formula  space group  case  functional  result
rhombohedral Pb₂Pd₃Al  #166  -  PBE  density 10.88 g/cm³; mean distance to the nearest neighbour 2.756 Å; lattice constant a 5.728 Å; lattice constant c 12.26 Å; mean distance from the Al site to its 6 nearest neighbours 2.628 Å
AlPb2TaO6  Pmm2  on the lattice of ScPb2TaO6  HSEsol  computed smallest direct gap 3.680 eV